DFT results

When the Σ57 (445)[1-10] symmetric tilt grain boundary in bcc W is calculated with PBEsol with spin–orbit coupling + Landauer transport (remark: the same calculation in r2SCAN missed its lab check), the specific resistance is 1.43 fΩ m², the mean electron reflection probability is 53.1 % and the Landauer G/A is 0.3717 ×10¹⁵ S/m². We ran PBEsol + Landauer transport on the hcp Ti (31-44) twin boundary (remark: the same calculation in r2SCAN missed its lab check; its magnetic state is unsure) and found that its specific resistance is 2.28 fΩ m², its mean electron reflection probability is 59.5 % and its Landauer G/A is 0.2614 ×10¹⁵ S/m².